| crystal | case | theory | remark | result |
|---|---|---|---|---|
| aq. reaction producing NH3 + TiF(OH)3 from HF + Ti(OH)3(NH2) | 1 M undissociated species in pure water, implicit solvent only | ωB97M-V/C-PCM//B3LYP-D4 | checked against only a few measurements | Gibbs energy of reaction at 25 °C -71.4 kJ/mol |
| aq. reaction producing SiH3Cl + SiH4 from HCl + Si2H6 | 1 M undissociated species in pure water, implicit solvent only | ωB97M-V/SMD//B3LYP-D4 | checked against only a few measurements | Gibbs energy of reaction at 25 °C -89.6 kJ/mol; electronic energy of reaction -89.1 kJ/mol |
| aqueous reaction HF + H8O13Si8 (SMILES O[Si]12O[SiH]3O[SiH]4O[SiH]5O[SiH](O3)O[SiH](O[SiH](O5)O[SiH](O4)O1)O2) → H9FO13Si8 (SMILES O[SiH]1O[SiH]2O[SiH]3O[SiH](O1)O[SiH]1O[SiH](O3)O[SiH](O2)O[Si](O)(F)O1) | 1 M undissociated species in pure water, implicit solvent only | ωB97M-V/C-PCM//B3LYP-D4 | checked against only a few measurements | Gibbs energy of reaction at 25 °C -6.9 kJ/mol |
| aqueous reaction HCl + [Si(OH)3(OGa(OH)3)]⁻ → Si(OH)4 + [GaCl(OH)3]⁻ | 1 M undissociated species in pure water, implicit solvent only | DLPNO-CCSD(T)/CBS//B3LYP-D4 plus ωB97M-V/SMD solvation | checked against only a few measurements | Gibbs energy of reaction at 25 °C -57.4 kJ/mol |
| the aqueous reaction HF + GeH3(OH) → H2O + GeH3F | undissociated molecules at 1 mol/L in pure water, no explicit solvent | ωB97M-V/SMD//B3LYP-D4 | checked against only a few measurements; the continuum hydrates HF too weakly | Gibbs energy of reaction at 25 °C -31.8 kJ/mol; electronic energy of reaction -41.0 kJ/mol |
| step SiF2(NH2)(N(SiH3)2) + H2O → SiF2(OH)(NH2) + SiH3(NHSiH3) in aqueous medium | 1 M undissociated species in pure water, implicit solvent only | PBE0-D3(BJ)/SMD//B3LYP-D4 | checked against only a few measurements | Gibbs energy of reaction at 25 °C -38.1 kJ/mol |
| aq. reaction producing CH4 + Si(OH)3(OSiH3) from Si(OH)2(CH3)(OSiH3) + H2O | 1 M undissociated species in pure water, implicit solvent only | ωB97M-V/C-PCM//B3LYP-D4 | checked against only a few measurements | Gibbs energy of reaction at 25 °C -107.3 kJ/mol |
| the aqueous reaction H2O + GeH2F(GeH3) → H2 + GeHF(OH)(GeH3) | undissociated molecules at 1 mol/L in pure water, no explicit solvent | ωB97M-V/SMD//B3LYP-D4 | checked against only a few measurements | Gibbs energy of reaction at 25 °C -18.3 kJ/mol; electronic energy of reaction -7.9 kJ/mol |